| Compound | Space group | Case | Functional | Remark | Engineering tensile strain at the peak stress [%] |
|---|---|---|---|---|---|
| Pd | Fm-3m | in tension along [110], other stresses relaxed | GGA-PBEsol | not checked against measurements | 10 |
| SiC | P63mc | 4H polytype, in tension along [10-10], other stresses relaxed | GGA-PBEsol | not checked against measurements | 17.5 |